Computed values

r2SCAN+rVV10 predicts that the etch step (*Ge)(*GeH)GeF2 + HCl(g) → (*Ge)GeClF2 + *GeH2 (HCl breaking the Ge-Ge chain bond; once the site has reacted with 1 HF) on hydrogen-terminated germanium (110) with one Ge-H bond per top-layer atom (in-plane cell area of 1.36 nm²) has a newly formed Ge–Cl bond distance in the product state of 2.20 Å and a newly formed Ge–H bond distance in the product state of 1.54 Å.